[r2SCAN+rVV10] mercury gallium bromide HgGaBr [P3m1]: CIELAB lightness L* = 70, color coordinate a* = -2, CIE 1976 b* coordinate = -4, colour coordinate C* (CIELAB) = 4
[HSE06] strontium platinum bismuth antimonide Sr2Pt4BiSb3 [P-4m2]: bandgap calculated with spin–orbit coupling (SOC) = 0.00 eV
[r2SCAN] TiGa2 intermetallic [Cmmm]: nearest-neighbour Ga–Ga distance = 2.61 angstrom, nearest-neighbour Ti–Ga distance = 2.67 angstrom
[r2SCAN+U+rVV10] potassium mercury cobalt chloride KHgCoCl5 [C2/c]: heat of formation = -1.23 eV atom⁻¹
[r2SCAN] Mn(N2H4)(SO4) [Pccn]: average electron effective mass = 32.00 m_0
[r2SCAN] calcium chromium copper arsenide CaCrCuAs2 [I-4m2]: optical absorption per unit volume of a small spherical particle in water between 400 and 700 nm = 13 μm²/μm³, optical absorption per unit volume of a small spherical particle in water between 700 and 1350 nm = 10 μm²/μm³
[r2SCAN+rVV10] Y8ZnTe4S3 [R-3m]: real part ε_1 of the complex permittivity for 633 nm light = 0.19, imaginary permittivity ε″ at 633 nm = 7.3
[r2SCAN] AgCd2IO6 [R3]: oxygen 2p occupation number per atom = 5.1, occupied O 2p band center relative to the valence band maximum = -3.25 eV
[r2SCAN] Nb2MnIr5 intermetallic [Amm2]: density of states at the Fermi level with spin-orbit coupling = 0.38 per eV per atom, cohesive energy per atom with spin-orbit coupling (SOC) = 6.59 eV atom⁻¹
[r2SCAN] Ni5Cu2Zn5 intermetallic [C2/m]: nickel 3d density of states at the Fermi energy per eV per nickel atom = 0.58, copper 3d density of states at the Fermi energy per eV per copper atom = 0.093, zinc 3d density of states at the Fermi energy per eV per zinc atom = 0.010
[r2SCAN+rVV10 shifted to the HSE06 gap] AcGaS3 [C2/m]: n(0) = 2.40, high-frequency relative permittivity = 5.76, refractive index n (λ = 589 nm) = 2.51, double refraction at long wavelengths = 0.093, birefringence Δn at 589 nm = 0.107, ν_d = 17
[r2SCAN] FrAl(SO4)2 [P-3]: V/N = 15.1 Å³/atom
[r2SCAN] VRh4Zn2Ga intermetallic [P4/mmm]: real part ε_1 of the complex permittivity for 633 nm light = 15, imaginary permittivity ε″ at 633 nm = 31
[r2SCAN] Ca2YAgAu2In3 [Amm2]: mean atoms-in-molecules (AIM) basin volume for Ca = 13.9 Å³, mean atoms-in-molecules (AIM) basin volume for Y = 16.4 Å³, mean atoms-in-molecules (AIM) basin volume for Ag = 23.8 Å³, mean atoms-in-molecules (AIM) basin volume for Au = 31.6 Å³, mean atoms-in-molecules (AIM) basin volume for In = 26.3 Å³
[r2SCAN] Ti2CSe [R3m]: unscreened Drude plasma energy = 2.03 eV, minimum unscreened ħω_p over polarizations = 1.69 eV, lowest plasmon energy ħω_pl = 21.86 eV, absorptance averaged over the solar spectrum in the opaque limit = 51 %, VLT (10 nm film) = 35 %, hyperbolic bandwidth = 0.00 eV
[r2SCAN+rVV10 shifted to the HSE06 gap] potassium cadmium tin chloride K2CdSnCl6 [R3]: real part of the refractive index at 589 nm with the electric field perpendicular to c = 1.95, refractive index at 589 nm for light polarized along c = 1.92
[r2SCAN+rVV10] RbAuPSeS2 [C2/m]: average electron effective mass = 0.40 m_0
[r2SCAN] Sc6GaAs2Se3 [C2/m]: electric field gradient (EFG) V_zz at gallium nuclei = 4.90 ×10²¹ V/m², EFG asymmetry (Ga) = 0.36, magnitude of C_Q(Ga) = 20.3 MHz, frequency of the uppermost Ga NQR line = 10.3 MHz, electric field gradient (EFG) V_zz at arsenic nuclei = 0.51 ×10²¹ V/m², EFG asymmetry (As) = 0.45
[r2SCAN] CrPt2Cu intermetallic [P4/mmm]: chromium 3d occupation number per atom = 4.9, centroid of the occupied Cr 3d PDOS (E_F = 0) = -2.05 eV, platinum 5d occupation number per atom = 9.0, centroid of the occupied Pt 5d PDOS (E_F = 0) = -3.62 eV, copper 3d occupation number per atom = 9.7, centroid of the occupied Cu 3d PDOS (E_F = 0) = -2.69 eV
[HSE06] bismuth iron chromium oxide BiFeCr2O8 [C2/m]: theoretical minimum direct energy gap = 1.73 eV, bandgap calculated with spin–orbit coupling (SOC) = 1.61 eV
[r2SCAN shifted to the HSE06 gap] LiYAsH [P4/nmm]: real part of the refractive index at 589 nm with the electric field perpendicular to c = 4.34, refractive index at 589 nm for light polarized along c = 5.96
[r2SCAN] NbV2Fe3 intermetallic [P4/mmm]: elastic shear modulus = 77.2 GPa, Young modulus = 194 GPa, negative ratio of transverse to axial strain = 0.25, mass density = 7.54 g/cm^3, bulk modulus (K) = 131 GPa, universal anisotropy = 0.02
[r2SCAN] Ca10(AsO4)6S [P-3]: electron mass m* in the basal (ab) plane = 0.47 m_0, effective mass of electrons along the crystallographic c axis = 0.50 m_0
[r2SCAN] Mg4Cu2Zn intermetallic [R-3m]: 450 nm reflectance = 81 %, 550 nm reflectance = 80 %, 633 nm reflectance = 70 %, 650 nm reflectance = 69 %